Simulation summary

- ordered Sn₀.₂₅Si₀.₇₅C (P3m1): GFN1-xTB (tight binding) average volume per atom 11.7 Å³ per atom
- InGaAlAs₃ (P3m1): r²SCAN+D3(BJ) computed Eg 0.47 eV